Computed values

Crystal	Symmetry	System	Functional	Remark	Result
CoNiCu$_9$Al	P3m1	-	HSE06	-	magnetic moment 0.15 μB/atom
WMo$_2$O$_8$	P-3m1	+3% biaxial strain in the (001) plane, other dimensions held	LDA	-	density of states within about 0.4 eV of the Fermi level 0.311 states/eV per atom
BaSbAs$_2$	C2/m	at 2 GPa	HSE06	-	density of states within about 0.2 eV of the Fermi level 0.028 states/eV per atom
Na$_2$YSbTe$_4$	P2/m	-	PBEsol	-	density 5.160 g/cm³; mean distance to the nearest neighbour 3.095 Å; lattice constant a 7.615 Å; lattice constant b 4.363 Å; lattice constant c 7.840 Å; β of the conventional cell 108.6 °
Tl$_4$MnSnF$_{12}$	R-3m	-0.5% biaxial strain in the (0001) plane	PBEsol	-	hole mass (harmonic mean over directions) 2.436 m_e; largest spin moment on one atom 2.678 μB; energy relative to the unstrained cell 0.232 meV/atom; mean in-plane stress, positive in tension -0.145 GPa
BaLuAgS$_3$	Cmcm	-	r²SCAN	-	hole mass (harmonic mean over directions) 0.611 m_e
Co6HfTaTiSi6	Fmm2	at 10 GPa	r²SCAN	-	longest distance from Co to its first shell of neighbours 2.186 Å; change in volume -4.217 %
Nb$_4$W$_2$CoNi	R-3m	+1% biaxial strain in the (0001) plane	MACE-MPA-0 (machine-learned potential)	-	volume 16.0 Å³/atom
ordered AlAs$_{0.375}$Sb$_{0.625}$	R3m	at 8 GPa	r²SCAN	-	hole mass (harmonic mean over directions) 0.318 m_e
La2FePdGe4	Amm2	spins alternating (100) planes	r²SCAN	-	magnetic moment 0.00 μB/atom
BeAg2SiS4	C2	ordered C2 structure	HSE06	-	density 4.034 g/cm³; mean distance to the nearest neighbour 2.172 Å; lattice constant a 7.984 Å; lattice constant b 9.540 Å; lattice constant c 13.00 Å; β of the conventional cell 108.0 °
ScGaB2O6	R-3	-	TASK	doubtful	electron effective mass 2.15 m_e
Hf4GaO8	F-43m	-0.5% biaxial strain in the (001) plane	HSE06	-	volume 15.0 Å³/atom
CaGaAl	P6$_3$/mmc	-	AM05	doubtful: it includes the strain energy of another functional's geometry	formation energy -0.39 eV/atom
CeIr$_3$	R-3m	+1.6% uniaxial strain along [11-20]	r²SCAN	-	density of states within about 0.4 eV of the Fermi level 1.412 states/eV per atom; energy relative to the unstrained cell 2.069 meV/atom; uniaxial stress, positive in tension 2.401 GPa
Ti$_2$CoNiSi$_2$	R3m	-	TM	doubtful: the average over energy may be far from the value at the Fermi level itself, and can even change the other way	density of states within about 0.2 eV of the Fermi level 0.664 states/eV per atom
IrIn$_2$	Fddd	+3% biaxial strain in the (001) plane, other dimensions held	r²SCAN	-	density of states within about 0.4 eV of the Fermi level 0.538 states/eV per atom; energy relative to the unstrained cell 28.94 meV/atom; mean in-plane stress, positive in tension 7.135 GPa
CoNi$_4$Al$_5$	P3m1	at 2 GPa	r²SCAN	-	density of states within about 0.2 eV of the Fermi level 0.568 states/eV per atom; spin polarisation near the Fermi level -26.33 %; largest spin moment on one atom 1.550 μB
Mo$_2$IrO$_6$	P-3m1	-	rMS-RPBEl	not the ground state	density of states within about 0.2 eV of the Fermi level 0.169 states/eV per atom; spin polarisation near the Fermi level -17.51 %; largest spin moment on one atom 1.786 μB
Nb$_3$WSi$_2$C$_6$	P3m1	-	MACE-MPA-0 (machine-learned potential)	-	elastic constant C44 23.80 GPa; Poisson's ratio (Hill average) 0.386; longitudinal speed of sound in a polycrystal 5.932 km/s; transverse speed of sound in a polycrystal 2.556 km/s; elastic Debye temperature 368.1 K
C$_{26}$H$_8$I$_2$F$_{14}$N$_2$O$_4$	P-1	-	r²SCAN+D3(BJ)	-	density 2.356 g/cm³; mean distance to the nearest neighbour 1.296 Å; lattice constant a 5.272 Å; mean distance from the I site to its first shell of neighbours 2.105 Å
Pd$_2$AlPb	P2$_1$/c	-	HISS+SOC	-	density of states within about 0.4 eV of the Fermi level 0.270 states/eV per atom
Ti8Co4SnSb3	Cm	-	PET-OMat-S (machine-learned potential)	-	lowest optical phonon at the zone centre (negative if imaginary) 67.10 cm⁻¹
ordered Na$_{0.75}$Li$_{0.25}$S	Amm2	-	rSCAN	-	calculated smallest direct gap 2.207 eV